Q: What does r²SCAN+rVV10 give for Sm2MgS4 [Fd-3m] (remark: 4f moments left out)?
A: The magnetic moment is 0.00 μB per atom.

Q: What does r2SCAN give for eta-MgZn2 [P63/mmc]?
A: The ρ_calc is 5.36 g cm⁻³, the formation energy with respect to competing phases is -21 meV per atom, the cohesive energy (E_coh) is 1.72 eV atom⁻¹ and the total DOS at the Fermi energy is 0.21 per eV per atom.
Measurements on MgZn2 (η', distorted Ni2In (B8_2) type, P21/m) find a density of 4.34 g/cm³ (density from lattice constants, precipitate in Al-Zn-Mg alloy, electron diffraction).

Q: What does r2SCAN give for the (131) surface of YGe2 [Cmmm]?
A: The surface energy σ is 0.72 J/m².

Q: What does Meep, on r²SCAN+D4 with the gap of HSE06 give for rhombohedral Sb2Te3 [R-3m]?
A: The WGP extinction ratio at 365 nm is 30.8 dB and the WGP transmittance at 365 nm is 80 %.